| Crystal | Symmetry | Functional | Remark | Result |
|---|---|---|---|---|
| ZnMnSi2O6 | P21/c | r2SCANh | - | net magnetic moment 0.00 μB/atom |
| Sc2ZrN3 (001) surface | #139 | r2SCAN | on (001), N next to Sc, H to N and Sc | barrier to splitting adsorbed NH3 in r2SCAN 0.59 eV; transition-state energy for splitting NH3 in r2SCAN -0.05 eV |